Calculated properties

An O atom (bonded to 3 In and 1 Zn; 3.25 Å from the defect) at an O vacancy holding two H (charge +2; as one H on metal and a hydroxyl; the missing O was bonded to 3 In and 1 Ga; nearest metals Ga at 1.9 Å, In at 2.3 Å, In at 2.4 Å, In at 2.6 Å and In at 3.5 Å) in low-density amorphous structure of InGaZnO4 at 5.53 grams per cubic centimetre was studied in HSE06 on r2SCAN geometries (remark: such values missed their lab check; a learned potential made the glass; includes a lasting rearrangement of the glass), where its ¹⁷O quadrupole coupling constant (C_Q) equals -1.70 MHz.